CuCdAlTe₃ (Cm) | r²SCAN+rVV10 | shear modulus: 21 GPa | Young's modulus: 56 GPa
Al₂SbP (I4̄2d), interstitial H (Hᵢ) | r²SCAN+rVV10 | volume that one added H atom takes up: 1.7 Å³ | change of the cell's net moment with one H atom added: 0.83 μB
Ca4RuO6 (R-3c) | r²SCAN | shear modulus: 60 GPa | Young's modulus: 153 GPa
Pb₂HfO₄ (R3̄m) | r²SCAN+U | net magnetic moment: 0.00 μB/atom